{"formula": "trigonal Zr3S4Te2", "sg": "P3m1, #156", "xc": "r2SCAN+D3(BJ)", "density of states within about 0.2 eV of the Fermi level [states/eV per atom]": 0.205}
{"formula": "tetragonal La2FeIr4Sn3", "sg": "P-4m2, #115", "xc": "mBEEF", "density of states within about 0.2 eV of the Fermi level [states/eV per atom]": 0.689, "spin polarisation near the Fermi level [%]": -29.54, "largest spin moment on one atom [μB]": 3.051}
{"formula": "monoclinic RhNi2Pt2", "sg": "C2/m, #12", "xc": "SCAN+rVV10", "density of states within about 0.2 eV of the Fermi level [states/eV per atom]": 0.958, "spin polarisation near the Fermi level [%]": -33.60, "largest spin moment on one atom [μB]": 0.964}
{"formula": "monoclinic SrHg2InBi", "sg": "C2/m, #12", "case": "-1% (010) biaxial strain", "xc": "LAK", "remark": "doubtful", "density of states within about 0.2 eV of the Fermi level [states/eV per atom]": 0.168}
{"formula": "orthorhombic AgCu4CoSn2", "sg": "Pmm2, #25", "case": "-2% (010) biaxial strain", "xc": "optPBE-vdW", "remark": "doubtful", "density of states within about 0.2 eV of the Fermi level [states/eV per atom]": 0.606, "spin polarisation near the Fermi level [%]": -34.15, "largest spin moment on one atom [μB]": 0.800, "energy relative to the unstrained cell [meV/atom]": 5.599}
{"formula": "Hf2CSe MAX phase", "xc": "WC", "density of states within about 0.2 eV of the Fermi level [states/eV per atom]": 0.175}
{"formula": "orthorhombic PdSn", "sg": "Pnma, #62", "case": "uniaxial [010] strain of +1.6%, laterally clamped", "xc": "DFT (r2SCAN)", "density of states within about 0.2 eV of the Fermi level [states/eV per atom]": 0.241, "energy relative to the unstrained cell [meV/atom]": 2.070, "uniaxial stress, positive in tension [GPa]": 2.094}
{"formula": "CoAg3Ti3Al", "sg": "C222", "xc": "DFT (PBEsol)", "remark": "doubtful: the average over energy may be far from the value at the Fermi level itself, and can even change the other way", "density of states within about 0.2 eV of the Fermi level [states/eV per atom]": 0.916}
{"formula": "orthorhombic copper germanium sulphide (Cu2GeS3)", "sg": "Imm2, #44", "case": "(001) in-plane biaxial strain of +1.5%, no out-of-plane cell relaxation", "xc": "vdW-DF3-opt1", "density of states within about 0.2 eV of the Fermi level [states/eV per atom]": 0.114}
{"formula": "Sc2Cu2Al2InSn", "sg": "Cmmm", "case": "+1.5% biaxial strain in the (100) plane", "xc": "DFT (r2SCAN)", "density of states within about 0.2 eV of the Fermi level [states/eV per atom]": 0.420, "energy relative to the unstrained cell [meV/atom]": 3.868, "mean in-plane stress, positive in tension [GPa]": 2.277}
{"formula": "tetragonal Ni3AlSn2", "sg": "P4/mmm, #123", "case": "at 2.5 GPa", "xc": "hybrid DFT (HSE06)", "density of states within about 0.2 eV of the Fermi level [states/eV per atom]": 0.188}
{"formula": "rhombohedral CuFe3Ni3", "sg": "R3m, #160", "xc": "DFT (PBEsol)", "remark": "doubtful", "density of states within about 0.2 eV of the Fermi level [states/eV per atom]": 1.094, "largest spin moment on one atom [μB]": 2.402}
{"formula": "tetragonal GeSiC", "sg": "I-4m2, #119", "case": "+3% (001) biaxial strain", "xc": "OFR2", "density of states within about 0.2 eV of the Fermi level [states/eV per atom]": 0.048}
{"formula": "Zr2FeCo", "sg": "P4/mmm", "xc": "rMS-RPBEl", "density of states within about 0.2 eV of the Fermi level [states/eV per atom]": 0.573, "mean Fermi velocity [10⁵ m/s]": 4.421, "spin polarisation near the Fermi level [%]": 53.86, "largest spin moment on one atom [μB]": 1.181}
{"formula": "tetragonal Mg4AgAl3", "sg": "P4/mmm, #123", "xc": "hybrid DFT (HSE06)", "density of states within about 0.2 eV of the Fermi level [states/eV per atom]": 0.293, "elastic constant C13 [GPa]": 37.29, "elastic constant C33 [GPa]": 104.4, "elastic constant C44 [GPa]": 31.63, "Poisson's ratio (Hill average)": 0.290, "longitudinal speed of sound in a polycrystal [km/s]": 5.526}
{"formula": "rhombohedral HfWCSi", "sg": "R3m, #160", "case": "at 20 GPa", "xc": "DFT (PBEsol)", "remark": "doubtful: the average over energy may be far from the value at the Fermi level itself, and can even change the other way", "density of states within about 0.2 eV of the Fermi level [states/eV per atom]": 0.420}
{"formula": "trigonal Rh2Ag", "sg": "P-3m1, #164", "xc": "DFT (PBEsol)", "density of states within about 0.2 eV of the Fermi level [states/eV per atom]": 1.176, "mean Fermi velocity [10⁵ m/s]": 3.656}
{"formula": "rhombohedral Ti2Mo2C3N", "sg": "R-3m, #166", "case": "lattice parameters set to Ti2Cr2C3N values", "xc": "AM05", "density of states within about 0.2 eV of the Fermi level [states/eV per atom]": 0.297}
{"formula": "monoclinic Al4Se3S2", "sg": "C2/m, #12", "xc": "TM", "density of states within about 0.2 eV of the Fermi level [states/eV per atom]": 0.220}
{"formula": "orthorhombic scandium disilicide (ScSi2)", "sg": "Cmcm, #63", "case": "shear strain of +3% between the [010] and [100] directions", "xc": "r2SCAN+D3(BJ)", "density of states within about 0.2 eV of the Fermi level [states/eV per atom]": 0.347, "energy relative to the unstrained cell [meV/atom]": 4.063, "shear stress [GPa]": 2.609}
{"formula": "NiMo2Si2", "sg": "C2/m", "case": "+1% uniaxial strain along [001]", "xc": "DFT (PBEsol)", "density of states within about 0.2 eV of the Fermi level [states/eV per atom]": 0.532, "energy relative to the unstrained cell [meV/atom]": 0.315, "uniaxial stress, positive in tension [GPa]": 1.319}
{"formula": "monoclinic Zr2NiGeSi", "sg": "C2/m, #12", "case": "-1.2% (001) biaxial strain", "xc": "r2SCAN+rVV10", "density of states within about 0.2 eV of the Fermi level [states/eV per atom]": 0.534}
{"formula": "cubic MgIrNiGa", "sg": "F-43m, #216", "xc": "HSEsol", "density of states within about 0.2 eV of the Fermi level [states/eV per atom]": 0.317, "mean Fermi velocity [10⁵ m/s]": 7.493}
{"formula": "tetragonal La4PSe3", "sg": "I4/mmm, #139", "case": "+2.25% (001) biaxial strain", "xc": "r2SCAN+D3(BJ)-ATM", "density of states within about 0.2 eV of the Fermi level [states/eV per atom]": 0.513}